With DFT-PBE, we obtain for β-Si3N4 [P63/m] a static dielectric constant ε0 of 8.1. In experiments on it, the static permittivity is 7.9 (β, ceramic, 298 K).
With DFT-PBEsol, we obtain for GaInN₂ [P3m1] (uniaxial strain ε = -1.2% along [0001]) a lowest ω_opt(Γ) (< 0 if imaginary) of 106.1 1/cm.
Calculations on MgS [P63mc] with DFT-PBEsol yield a volumetric mass density of 2.077 g/cc, a mean distance to the closest neighbouring atom of 2.445 Å, a length of lattice vector a of 3.997 Å, a lattice parameter c of 65.14 Å and an average distance from the Mg site to its 4 nearest neighbors of 2.446 Å. Experimentally, MgS (Fm-3m) has a density of 2.66 g/cm³ (calculated from X-ray cell).
Calculations on In₂ZnS₂Se₂ [Cmm2] with HSEsol yield a calculated min. direct gap of 1.968 eV.
With DFT-PBEsol, we obtain for nickeline (NiAs) [P6₃/mmc] (P = 15 GPa) a volume change of -7.768 %.
Calculations on Na₆GeO [P6̄m2] with SevenNet-l3i5 (machine-learned potential) (remark: without LO-TO splitting) yield a highest phonon wavenumber at q = 0 (without LO–TO splitting) of 262 1/cm.
Calculations on delta-TiH2 [Fm-3m] with DFT-PBE (remark: doubtful: the cell is unstable against strain in DFT) yield an elastic tensor component C11 of 119.6 GPa, an elastic tensor component C12 of 151.1 GPa and an elastic tensor component C44 of -15.93 GPa.
With DFT-PBE, we obtain for AlGa₅P₆ [Cm] (+1% equibiaxial strain in (001)) a calculated min. direct gap of 1.587 eV.